Within the study of adsorption in HSE06 (starting from r²SCAN's structures), the CuGaSiTe4(100) surface [I-4] (slab: large) is found to have an adsorption energy of CO by HSE06 of -0.59 eV.

Within the study of adsorption in HSE06 (starting from r²SCAN's structures), the (110) surface of BeZnP4 [P43] is found to have an adsorption energy of CO by HSE06 of -0.74 eV.

the Ag2TeCl6(0001) surface [R-3] was studied in the study of adsorption in HSE06 (starting from r²SCAN+rVV10's structures), where its adsorption energy of CO by HSE06 equals -0.02 eV.

Within the study of adsorption in HSE06 (starting from r²SCAN+rVV10's structures), the Ruddlesden–Popper Ba3Sn2O7(001) surface is found to have an adsorption energy of CO by HSE06 of -0.11 eV.

The (11-23) face of scandium(III) telluride (Sc2Te3) [R-3] was studied in the study of adsorption in HSE06 (starting from r²SCAN's structures), where its adsorption energy of CO by HSE06 equals -0.61 eV.

Within the study of adsorption in HSE06 (starting from r²SCAN's structures), the Sr2LaCuNi2Mo2O12(001) surface [P21] is found to have an adsorption energy of CO by HSE06 of -0.96 eV, an adsorption energy of H2O by HSE06 of -0.97 eV and an adsorption energy of CO less that of H2O by HSE06 of 0.01 eV.

the ZnBeTe2(010) surface [Pna21] was studied in the study of adsorption in HSE06 (starting from r²SCAN+rVV10's structures), where its adsorption energy of CO by HSE06 equals -0.60 eV.

Within the study of adsorption in HSE06 (starting from r²SCAN+rVV10's structures), the (100) surface of Ba4Pu2HfO10 [P21/c] (slab: large) is found to have an adsorption energy of CO by HSE06 of -0.73 eV.

The (010) face of silver indium tungstate (AgInW2O8) [P2/c] (slab: large) was studied in the study of adsorption in HSE06 (starting from r²SCAN's structures), where its adsorption energy of CO by HSE06 equals -0.43 eV.

the Ba3Sc2O6(001) surface [I4/mmm] (slab: large) was studied in the study of adsorption in HSE06 (starting from r²SCAN's structures), where its adsorption energy of CO by HSE06 equals -0.30 eV.

Within the study of adsorption in HSE06 (starting from r²SCAN's structures), the CuZn2AlS4(001) surface [P-42m] is found to have an adsorption energy of CO by HSE06 of -0.16 eV.

Within the study of adsorption in HSE06 (starting from r²SCAN+rVV10's structures), the SrCuSbS3(110) surface [Pmn21] (slab: large) is found to have an adsorption energy of CO by HSE06 of -0.55 eV.

The (100) face of beryllium telluride (BeTe) [P42/mnm] was studied in the study of adsorption in HSE06 (starting from r²SCAN's structures), where its adsorption energy of CO by HSE06 equals -0.59 eV.

the BeGeAsP(010) surface [Cc] (slab: large) was studied in the study of adsorption in HSE06 (starting from r²SCAN's structures), where its adsorption energy of CO by HSE06 equals -0.66 eV.

Within the study of adsorption in HSE06 (starting from r²SCAN+rVV10's structures), the Ca3HfP2Se2(01-18) surface [R-3m] (slab: large) is found to have an adsorption energy of CO by HSE06 of -0.68 eV.

The (10-10) surface of Li2PaI6 [P-31c] (slab: large) was studied in the study of adsorption in HSE06 (starting from r²SCAN+rVV10's structures), where its adsorption energy of CO by HSE06 equals -0.17 eV.

the Pt8AsTe7(0001) surface [R3m] was studied in the study of adsorption in HSE06 (starting from r²SCAN's structures) (remark: on one of two sides that nearly tie), where its adsorption energy of CO by HSE06 equals 0.00 eV and its adsorption energy of H less that of CO by HSE06 equals 0.00 eV.

The (110) surface of CdZn7Se8 [F-43m] was studied in the study of adsorption in HSE06 (starting from r²SCAN's structures) (remark: on one of two sides that nearly tie), where its adsorption energy of CO by HSE06 equals -0.21 eV.

The (010) face of samarium tantalum oxynitride (SmTaON2) [Pmn21] was studied in the study of adsorption in HSE06 (starting from r²SCAN's structures), where its adsorption energy of CO by HSE06 equals -1.08 eV.

the NiPtP4(110) surface [P-1] (slab: large) was studied in the study of adsorption in HSE06 (starting from r²SCAN+D4's structures), where its adsorption energy of CO by HSE06 equals -0.64 eV.

Within the study of adsorption in HSE06 (starting from r²SCAN's structures), the (100) face of manganosite (manganese monoxide) is found to have an adsorption energy of CO by HSE06 of -0.12 eV, an adsorption energy of H2O by HSE06 of -0.36 eV and an adsorption energy of CO less that of H2O by HSE06 of 0.25 eV.

Within the study of adsorption in HSE06 (starting from r²SCAN's structures), the Mg2BeZn3P4(0001) surface [P-3m1] is found to have an adsorption energy of CO by HSE06 of -0.50 eV.

Within the study of adsorption in HSE06 (starting from r²SCAN's structures), the (010) surface of LiCuZnGeS4 [Pc] is found to have an adsorption energy of CO by HSE06 of -0.49 eV.

Within the study of adsorption in HSE06 (starting from r²SCAN's structures), the (001) surface of K2Sc3Zr6O6N6 [Cm] (remark: on one of two sides that nearly tie) is found to have an adsorption energy of CO by HSE06 of -0.12 eV.